| compound | symmetry | case | method | remark | defect formation energy [eV] |
|---|---|---|---|---|---|
| calcium digermanide | P-3m1, #164 | neutral Ge monovacancy (site 2 of 4), 36-atom host supercell, Ge-rich regime | HSE06 hybrid DFT | doubtful: it includes the strain energy of another functional's geometry | 2.4 |
| CdHg2Zn3Se6 | Pmm2 | neutral Hg vacancy (site 2 of 2), 24-atom cell, from the pure elements | HSE06 hybrid DFT | doubtful: it includes the strain energy of another functional's geometry | 3.2 |
| Ti2Pd5 intermetallic | P-1, #2 | neutral Pd monovacancy (next to 8 Pd and 4 Ti), 28-atom host supercell, Pd-rich regime | HSE06 hybrid DFT | doubtful: it includes the strain energy of another functional's geometry | 2.2 |
| PbCdSn2Se4 (lead cadmium tin selenide) | Pmmm, #47 | neutral Sn monovacancy, 32-atom cell, chemical potentials of the pure elements | DFT-LDA | doubtful: it includes the strain energy of another functional's geometry | 1.2 |
| SnGe5 (tin germanide) | P-3m1, #164 | neutral Ge monovacancy (site 3 of 5), 36-atom host supercell, Sn-rich regime | r2SCAN meta-GGA | doubtful | 2.3 |
| ZrPdGe (zirconium palladium germanide) | P21/m, #11 | neutral Pd-on-Zr antisite defect (next to 5 Ge, 6 Pd and 4 Zr), 36-atom cell, chemical potentials of the pure elements | optB88-vdW | doubtful: it includes the strain energy of another functional's geometry | 1.9 |
| Ca2AsH | Cmcm, #63 | neutral native H interstitial, 32-atom cell, chemical potentials of the pure elements | DFT-LDA | doubtful: it includes the strain energy of another functional's geometry | 0.8 |
| Ba3Ti2MnO9 (barium titanium manganese oxide) | P-3m1, #164 | neutral native O interstitial, 45-atom cell, chemical potentials of the pure elements | r²SCAN+rVV10 | - | 2.2 |
| TiTaSb | I4/mmm | neutral Ta-on-Ti antisite, 30-atom cell, from the pure elements | r2SCAN meta-GGA | - | 1.1 |
| Au2In2SnBi intermetallic | R3m, #160 | neutral In-on-Au antisite defect (next to 1 Bi, 6 In and 1 Sn), 24-atom cell, chemical potentials of the pure elements | DFT (PBEsol) | - | 1.1 |
| Zn4STe3 | R3m, #160 | neutral Zn-on-Te antisite defect (site 3 of 3), 32-atom cell, chemical potentials of the pure elements | PET-MAD-S 1.6 (machine-learned potential) | - | 3.5 |
| NbOsSb (niobium osmium antimonide) | F-43m, #216 | neutral native Os interstitial, 24-atom cell, chemical potentials of the pure elements | WC | doubtful: it includes the strain energy of another functional's geometry | 2.8 |
| Mo2Ta2Se7Te | Pm, #6 | neutral Mo-on-Ta antisite defect (next to 4 Se and 2 Te), 24-atom cell, chemical potentials of the pure elements | rVV10 | - | 0.2 |
| TaSn2Pt2Se10 (tantalum tin platinum selenide) | P-3m1, #164 | neutral Ta-on-Pt antisite defect, 45-atom cell, chemical potentials of the pure elements | HSE06+D3(BJ) | doubtful: it includes the strain energy of another functional's geometry | -0.2 |
| Ga4PAs3 | P-4m2, #115 | neutral P monovacancy, 32-atom cell, chemical potentials of the pure elements | HSE06 hybrid DFT | doubtful: it includes the strain energy of another functional's geometry | 3.6 |
| Ta2VRu5 intermetallic | Pbam, #55 | neutral Ta-on-vanadium antisite defect, 32-atom cell, chemical potentials of the pure elements | DFT-LDA | doubtful: it includes the strain energy of another functional's geometry | -0.4 |
| InGaS3 (indium gallium sulfide) | P61, #169 | neutral S monovacancy (site 2 of 3), 30-atom cell, chemical potentials of the pure elements | HSE06 hybrid DFT | - | 2.2 |
| SrHf2N3 (strontium hafnium nitride) | Immm, #71 | neutral native Hf interstitial, 30-atom cell, chemical potentials of the pure elements | HSE06 hybrid DFT | doubtful: it includes the strain energy of another functional's geometry | 6.2 |
| Si2GeSn | Pmm2, #25 | neutral Sn-on-Si antisite defect (site 2 of 4), 32-atom cell, chemical potentials of the pure elements | DFT (PBEsol) | - | 0.1 |
| Ti2Ge (titanium germanide) | P4/nmm, #129 | neutral interstitial H, 24-atom host supercell, Ti-rich regime | LAK | doubtful: it includes the strain energy of another functional's geometry | -0.5 |
| PdCu2Se4 (palladium copper selenide) | Imma, #74 | neutral Cu-on-Se antisite defect (next to 2 Cu and 2 Pd), 28-atom cell, chemical potentials of the pure elements | DFT (PBEsol) | - | 1.7 |
| Pb3Mg2S4Se | C2/m, #12 | neutral Mg monovacancy, 30-atom cell, chemical potentials of the pure elements | DFT (PBEsol) | - | 3.6 |
| Hf4MoC5 | R-3m | neutral C interstitial, 30-atom cell, from the pure elements | TM | doubtful: it includes the strain energy of another functional's geometry | 3.9 |
| Mg3Rb2GeP4 | C222, #21 | neutral interstitial H, 30-atom cell, chemical potentials of the pure elements | SCAN | doubtful: it includes the strain energy of another functional's geometry | 0.8 |